DFT results

Within HSE06 on r2SCAN geometries, a Zn atom (bonded to 5 O; 3.44 Å from the defect) at an O vacancy holding one H (charge +1; as H on metal; the missing O was bonded to 1 In and 3 Zn; nearest metals In at 1.9 Å, Zn at 2.0 Å, Zn at 2.0 Å, Zn at 2.3 Å and Zn at 3.4 Å) in amorphous In-Zn oxide (In:Zn = 1:3) (remark: such values missed their lab check; a learned potential made the glass; includes a lasting rearrangement of the glass) is found to have a ⁶⁷Zn quadrupolar coupling constant C_Q of -14.8 MHz.
Within LAK on r2SCAN geometries, a Zn atom (neighbours O at 1.93, 1.97, 2.09 and 2.19 Å; H at 1.82 Å; nearest metal In at 2.95 Å; 1.82 Å from the defect) at interstitial H (charge -1; as H on metal; nearest metals Zn at 1.8 Å, In at 2.0 Å, In at 2.4 Å, Ga at 2.7 Å and Ga at 2.7 Å) in amorphous InGaZnO4 (cooled at 3 K/ps) (remark: such values missed their lab check; a learned potential made the glass; usually not the lowest form at this charge) is found to have a ⁶⁷Zn quadrupolar coupling constant C_Q of -15.1 MHz and an EFG tensor asymmetry of 0.78.
Within r²SCAN, a Zn atom (bonded to 4 O; 3.90 Å from the defect) at an O vacancy holding two H (charge 0; as two H on metals; the missing O was bonded to 1 In and 3 Zn; nearest metals Zn at 2.0 Å, Zn at 2.1 Å, In at 2.4 Å, Zn at 2.6 Å and Zn at 2.6 Å) in In-Zn-O in the amorphous phase (In:Zn at. ratio 1:5) (remark: such values missed their lab check; a learned potential made the glass) is found to have a ⁶⁷Zn quadrupolar coupling constant C_Q of 18.7 MHz and an EFG tensor asymmetry of 0.83.
A Zn atom (bonded to 3 O; to 4 O without the defect; 1.91 Å from the defect) at an O vacancy (charge 0; the missing O was bonded to 4 Zn; nearest metals Zn at 1.5 Å, Zn at 1.8 Å, Zn at 1.9 Å, Zn at 2.8 Å and Zn at 3.3 Å) in amorphous multicomponent oxide with In, Ga and Zn cations in a mole ratio of 1:1:4 was studied in LAK on r2SCAN geometries (remark: such values missed their lab check; a learned potential made the glass), where its ⁶⁷Zn quadrupolar coupling constant C_Q equals 17.1 MHz.